{"formula": "amorphous InGaZnO₄ with a low mass density of 5.24 g cm⁻³", "case": "Ga atom (bonded to 4 O at 1.83 to 1.91 Å), sample 1, generated by quenching, no defect introduced", "xc": "r2SCAN with semicore states", "remark": "such values missed their lab check; a learned potential made the glass", "C_Q(⁷¹Ga) [MHz]": -12.4}